Simulation summary

Calculations on Y on GaSb(110) with r2SCAN with HSE06 band edges (remark: this method failed a lab check: a barrier's change between two contacts on one III–V crystal; this method failed a lab check: a barrier's change between two nitrides or other such compounds on Si or Ge) yield an n-type barrier height of 0.22 eV and a p-type barrier height of 0.32 eV.

Calculations on NiB(010) on an AlNbO4(001) substrate with r2SCAN+rVV10 (remark: this method failed a lab check: work of separation) yield a W_sep of 0.62 J m-2.

With r2SCAN with HSE06 band edges, we obtain for Nb3In on Si(001) (remark: this method failed its lab check) an n-type barrier height of 0.37 eV and a p-type barrier height of 0.75 eV.

Calculations on Rb2Se3(010) on a tetragonal PbTiO3(100) substrate with r2SCAN+rVV10 yield a W_sep of 0.79 J m-2, a shortest nearest-neighbor distance across the interface of 2.73 Å and an interfacial dipole energy of -1.67 eV.

With r2SCAN+rVV10 with HSE06 band edges, we obtain for Te2O5(10-1) on top of SiC2N4(111) a barrier height for holes going from the film to the substrate of -1.10 eV and a barrier height for electrons going from the substrate to the film of -3.33 eV.

With r2SCAN meta-GGA, we obtain for a-HfO1.71N0.19/monolayer WSe2 (remark: a learned potential made the glass; this method failed its lab check) a density of the dielectric of 9.211 g/cc and an insulator's high-frequency relative permittivity ε∞ of 4.431.

With r2SCAN+rVV10 with HSE06 band edges, we obtain for MoSe2(0001) contacted by Cu3Au(111) (remark: this method failed a lab check: a barrier's change between two metals on one substrate) an n-type barrier height of 0.46 eV and a p-type barrier height of 0.95 eV.

Calculations on AlAs(110) on a LaRhO3(001) substrate with r2SCAN+rVV10 yield a W_sep of 2.56 J m-2, a shortest nearest-neighbor distance across the interface of 1.81 Å and an interfacial dipole energy of 1.04 eV.

With r2SCAN meta-GGA, we obtain for Tl on AlGaSb2(110) an interfacial energy γ of 0.52 J m-2.

Calculations on crystalline Ta3AlC4/a-ZrO2 with r2SCAN with HSE06 band edges (remark: a learned potential made the glass; doubtful) yield a p-type barrier height of 4.098 eV.

With a dielectric-dependent hybrid with spin–orbit coupling, we obtain for the interface of LaSc0.75Lu0.25O3 with Ba0.5Pb0.5SnO3, strained to BaSnO3 (001) (remark: this method failed a lab check: barrier for electrons) a barrier height for electrons going from the first layer to the second layer of -3.405 eV.

Calculations on C2/c CaAl4O7(100) on Cmce Bi2TeO6(110) with r2SCAN+rVV10 with HSE06 band edges yield a barrier height for holes going from the film to the substrate of -0.63 eV and a barrier height for electrons going from the substrate to the film of 2.28 eV.

With r2SCAN+rVV10, we obtain for 1L-GaS/1L-Mo0.75W0.25S2 an adhesion energy of 15.06 meV/Å², an interlayer spacing of 3.451 Å and an interface dipole potential step of -0.058 eV.

Calculations on O substituting for C at the TiC(111)/4H-SiC(0001) interface (3.05 x 10^14 cm^-2) with r2SCAN meta-GGA (remark: a lone dopant may differ; an idealized interface; this method failed its lab check on Si and Ge) yield an E_seg (bulk 4H-SiC → interface) of -3.63 eV, a segregation energy from bulk TiC of 0.60 eV, an impurity energy difference between bulk TiC and bulk 4H-SiC, E(TiC) − E(4H-SiC) of -4.23 eV and a ΔΦBn (doped − undoped) of -0.10 eV.

Calculations on MoSi2 on Si(110), with segregated Al with r2SCAN meta-GGA yield an interfacial energy γ of 1.62 J m-2.

With r2SCAN+rVV10, we obtain for a Pd(001) coating on Ca-ended CaZrO3(010) (orthorhombic perovskite type) an interfacial separation of 2.31 Å.